DFT results

* rhombohedral LiIrBi2O6 [R3], Te_Bi center (site 1 of 2), 1 in 8: DFT (PBEsol) density of states N(E) averaged over approximately E_F ± 0.4 eV 0.448 states/eV per atom
* Ca2LaCu4Ga2 [C2/m]: r2SCAN+SOC density of states N(E) averaged over approximately E_F ± 0.2 eV 0.563 states/eV per atom
* cubic W3Ru [Pm-3n], vanadium substitutional on W, 1 in 24: DFT (PBEsol) density of states N(E) averaged over approximately E_F ± 0.4 eV 0.940 states/eV per atom
* Ti2Ir2NiCuGa2 [P-4m2]: r2SCAN meta-GGA a-axis lattice constant 4.267 Å, c lattice constant 6.044 Å
* tetragonal Ir2CuZn5 [I4/mmm], In_Zn center (next to 2 Cu, 4 Ir and 6 Zn), 1 in 20: vdW-DF-C09 density of states N(E) averaged over approximately E_F ± 0.4 eV 0.362 states/eV per atom
* orthorhombic tantalum pentoxide [Cmmm], Sb_Ta center, 1 in 8: DFT (PBEsol) substitutional energy 5.49 eV
* monoclinic Y3GeTe2 [C2/m]: vdW-DF3-opt1 (remark: doubtful: it includes the strain energy of another functional's geometry) heat of formation -1.38 eV/atom
* hexagonal Zr10Ga3Sb3 [P-62m]: DFT (PBEsol) density of states N(E) averaged over approximately E_F ± 0.4 eV 0.618 states/eV per atom
* monoclinic Sc5GeSe5 [C2/m]: DFT (PBEsol) heat of formation -1.61 eV/atom
* MoAl, thin film exposing the (100) face, about 8 Å thick: v2-sregTM WF 4.20 eV
* BaSrPtZn [R3m], (11-20) surface, 8.9 Å film: DFT (PBEsol) E_surf 0.60 J/m²
* monoclinic BaZrSn2O7 [C2]: r2SCAN meta-GGA hole effective mass m_h* harmonically averaged over directions 2.999 m_0
* monoclinic InAl2As3 [Cc], Ga_In center, 1 in 8: r2SCAN meta-GGA a-axis lattice constant 7.092 Å, unit-cell parameter b 12.31 Å, c lattice constant 7.090 Å, doped-site bond distance d_avg, averaged over the 4 nearest neighbours 2.484 Å, change in average atomic volume -0.876 %
* rhombohedral AcZnPO [R-3m], Ba_Ac center, 1 in 8: r2SCAN meta-GGA a-axis lattice constant 4.116 Å, c lattice constant 32.99 Å, doped-site bond distance d_avg, averaged over the 4 nearest neighbours 2.642 Å, change in average atomic volume 1.243 %
* orthorhombic IrRh3 [Pmmm], (110) surface, 4.4 Å film: SOGGA (remark: doubtful: it includes the strain energy of another functional's geometry) E_surf 2.66 J/m²
* orthorhombic Fe3Al2 [Fdd2]: DFT-LDA magnetization M 1.27 Bohr magnetons per atom
* monoclinic Ag2Cu3Al [P2/m], (110) surface, 9.4 Å film: DFT (PBEsol) density of states N(E) averaged over approximately E_F ± 0.2 eV 0.332 states/eV per atom
* monoclinic VPt2S4Te2 [C2/m], two-dimensional crystal, 1 layer: r2SCAN+D3(BJ) (remark: doubtful: the cells may differ in a second way, such as a distortion that only some of them made, so their differences needn't come from the stated change) WF 5.41 eV
* HfV6Ga6 [Immm], neutral V vacancy (site 1 of 2), 26-atom cell, from the pure elements: r2SCAN+D3(BJ)-ATM formation energy 2.35 eV
* gadolinium titanate pyrochlore, Lu_Gd center, 1 in 8: TASK net magnetic moment of the simulation cell (spin only) 49 μ_B, max. atomic spin moment m_s 6.745 μ_B
* trigonal La2SbBr2 [P-3m1]: vdW-DF2 density of states N(E) averaged over approximately E_F ± 0.4 eV 0.553 states/eV per atom
* monoclinic CoPdNi3 [Cm]: HSE06 hybrid DFT (remark: doubtful: it includes the strain energy of another functional's geometry) heat of formation -0.15 eV/atom
* monoclinic MoAl4 [Cm], Sn_Al center (site 6 of 7), 1 in 24: DFT-LDA density of states N(E) averaged over approximately E_F ± 0.4 eV 0.306 states/eV per atom
* orthorhombic La5Ge2Sb [Fmmm], Vac_Sb^× center, 32-atom cell: HSE06 hybrid DFT density of states N(E) averaged over approximately E_F ± 0.4 eV 0.872 states/eV per atom
* kesterite copper zinc germanium sulfide, Cd_Cu center (site 1 of 2), 1 in 8: r2SCAN meta-GGA a-axis lattice constant 5.379 Å, c lattice constant 10.61 Å, doped-site bond distance d_avg, averaged over the 4 nearest neighbours 2.505 Å, change in average atomic volume 3.579 %
* SrLaCuSe3 [P21/m], (010) surface, 4.1 Å film: HSE06 hybrid DFT E_surf 0.50 J/m²
* Pd2InSb [P-6m2], Sn substituting for In, 1 in 8: DFT-LDA density of states N(E) averaged over approximately E_F ± 0.4 eV 0.490 states/eV per atom
* monoclinic TiGe3O8 [P2/m], Vac_O^× center (site 1 of 4), 48-atom cell: AK13 computed max. energy gap near E_F 1.345 eV, computed highest occupied to lowest unoccupied eigenvalue gap 1.345 eV
* monoclinic gallium(III) sulfide, Se_Ga center (site 2 of 2), 8.33% Se: HSE06 hybrid DFT computed max. energy gap near E_F 1.419 eV, computed highest occupied to lowest unoccupied eigenvalue gap 0.908 eV, net magnetic moment of the simulation cell (spin only) 1 μ_B, max. atomic spin moment m_s 0.330 μ_B [experimental value: undoped Ga2S3 (Cc): band gap 3.4 eV]
* tetragonal ZrPd9Sb2 [P4/mmm], Vac_Pd^× center (site 3 of 4), 24-atom cell, from the pure elements: LAK (remark: doubtful: it includes the strain energy of another functional's geometry) formation energy 0.53 eV
* rhombohedral ordered CdS0.6Te0.4 [R3m]: Stillinger-Weber (force field) lowest optical phonon frequency at Γ (imaginary shown as negative) 38.72 cm^-1
* tetragonal Rh3PtAl4 [P4/mmm], (110) surface, 8.3 Å film: r2SCAN meta-GGA WF 4.87 eV